DFT results

The reaction Ge-Se + H2S → Ge-SH + H-Se of one molecule with one Ge-Se bond in GeSe2 in the amorphous state (product of attack on a representative 2.39 Å Ge–Se bond, attacked Ge initially coordinated by 4 Se, leaving Se by 2 Ge at 80° to that bond) was studied in r²SCAN+rVV10 (remark: a learned potential made the glass), where its distance from the attacked Ge to the leaving Se equals 3.76 Å, its distance from the attacked Ge to the molecule's S equals 2.23 Å, its distance from the molecule's S to the transferred H equals 4.52 Å and its distance from the leaving Se to the transferred H equals 1.48 Å.